When Cu2ZnSnS4 (I-42m) (+2.25% uniaxial strain along [110]) is calculated with HSE03, the calculated min. direct gap is 1.022 eV.